Simulation summary

formula, space group, system, functional, remark, resistivity ρ at 300 K [μΩ cm], measured
orthorhombic W2VTiN4, Pmm2, -, PBEsol, -, 37, -
hexagonal HfS (hafnium monosulfide), P6_3/mmc, -, PBEsol, doubtful: two programs disagree under PBEsol, 24, -
orthorhombic NiPtRu2, Cmmm, "(100) plane strained biaxially by +2.4%, remaining dimensions unchanged", r2SCAN, -, 21, -
monoclinic VTaMo2C2, Cm, -, PBEsol, -, 27, -
orthorhombic Al5Cu3, Cmm2, -, r2SCAN, -, 6, -
LaGa6Pd, P4/mmm, -, PBEsol, -, 22, -
rhombohedral AuAg2Sr, R3m, -, PBEsol, -, 12, -
tetragonal TaYSb, P4/nmm, -, PBEsol, -, 20, -
tetragonal AlTiSc2C, P4/mmm, -, r2SCAN, -, 30, -
rhombohedral PdV2N, R3m, -, PBEsol, -, 22, -
CaAgGa2Si, Imm2, -, r2SCAN, -, 18, -
tetragonal CuLaP, I4_1md, constrained to the LaRhP lattice, r2SCAN, -, 98, -
tetragonal InV2, I4/mmm, -, PBEsol, -, 16, -
tetragonal AgPtMg2, P4/mmm, -, PBEsol, -, 5, -
LuO, P63/mmc, -, PBEsol, -, 24, -
tetragonal InZn2Sc3, P4/mmm, -, r2SCAN, -, 27, -
hexagonal Al2CaSi2, P6_3/mmc, -, PBEsol, -, 24, -
hexagonal Si2CGe, P6_3mc, -, r2SCAN, -, 57, -
Ta2W3Ni, R-3m, -, r2SCAN, doubtful, 83, -
tetragonal SnZn2Hf3, P4/mmm, -, PBEsol, -, 41, -
tetragonal GaPt4Ge, P4/mmm, -, r2SCAN, -, 3, -
orthorhombic ordered Hf0.5Zr0.5Si, Amm2, constrained to the HfZrGa2 lattice, r2SCAN, -, 21, -
tetragonal In2AgNb, P4/mmm, -, r2SCAN, -, 10, -
Pd, Fm-3m, -0.8% uniaxial strain along [111], PBEsol, -, 8, unstrained Pd (Fm-3m): resistivity 10.8 μΩ cm (293 K)
tetragonal CuCaO2, P4/mmm, -, PBEsol, -, 6, -
tetragonal ZnAuMg2Ba, I4mm, -, PBEsol, -, 22, -
hexagonal CuNiLaSi, P6_3mc, -, PBEsol, -, 34, -
tetragonal ZnAuTa2, P4/mmm, -, PBEsol, doubtful, 17, -
YAuCu, I4mm, -, PBEsol, -, 15, -
trigonal ordered Ge0.5SiSn0.5C, P3m1, under +5.4% shear between [1-100] and [11-20], r2SCAN, -, 42, -
alpha-molybdenum monoboride, -, -, PBEsol, -, 13, "resistivity 45 μΩ cm (α, 298 K)"
rhombohedral Al3NiTa2, R-3m, -, r2SCAN, -, 21, -